Calculated properties

With revTPSS, we obtain for Pd2Sb2TeSe (space group P21) (remark: doubtful: it includes the strain energy of another functional's geometry) an alloy formation enthalpy from the P213 parent compounds PdSbSe and PdSbTe of 12.61 meV per atom.
Calculations on Pd4Sb4TeSe3 (space group R3) with DFT (PBE) (remark: doubtful: it includes the strain energy of another functional's geometry) yield an alloy formation enthalpy from the P213 parent compounds PdSbSe and PdSbTe of 9.312 meV per atom.